formula & theory & remark & result \\
\hline
amorphous Si73Zr14Ca13 oxynitride with 7% N & r²SCAN & a learned potential made the glass & static dielectric constant 6.77 \\
a-Si0.38Mg0.31Y0.19Al0.12O1.155N0.253 & r²SCAN & a learned potential made the glass & static dielectric constant 9.57 \\
a-Ge17Te54Se20S9 & r2SCAN with HSE06's shift & a learned potential made the glass & refractive index at 1550 nm 3.769 \\
a-(HfO2)0.739(La2O3)0.087(SrO)0.174 & r²SCAN & a learned potential made the glass & static dielectric constant 17.1 \\
a-(La2O3)0.205(SiO2)0.397(HfO2)0.278(Y2O3)0.119 & r²SCAN & a learned potential made the glass & static dielectric constant 17.0 \\
a-(HfO2)0.439(ZrO2)0.341(Y2O3)0.122(Sc2O3)0.098 & r2SCAN with HSE06's shift & a learned potential made the glass & calculated Tauc gap 5.30 eV; refractive index at 633 nm 2.095 \\
a-(In2O3)0.333(GeO2)0.4(SiO2)0.267 & r²SCAN & a learned potential made the glass & static dielectric constant 10.3 \\
a-Al0.51Si0.49O0.715N0.687 & r²SCAN & a learned potential made the glass & static dielectric constant 8.59 \\
Co66B34 amorphous alloy & r²SCAN & a learned potential made the glass & density 7.962 g/cm³; mean coordination 11.8; mean bond length 2.315 Å; formation energy -0.0243 eV/atom \\
a-(Ga2O3)0.481(ZnO)0.519 & r2SCAN with HSE06's shift & a learned potential made the glass & refractive index at 633 nm 1.928 \\
a-(In2O3)0.529(ZnO)0.319(Ga2O3)0.151 & r2SCAN+rVV10 & a learned potential made the glass & density 6.463 g/cm³; Young's modulus 109 GPa; mean coordination of the cations 5.21; mean bond length 2.094 Å; formation energy -1.79 eV/atom \\
a-W50Zn30N20 (at.%) & r²SCAN & a learned potential made the glass & density 13.29 g/cm³; mean coordination 10.1; mean bond length 2.692 Å; formation energy 0.199 eV/atom \\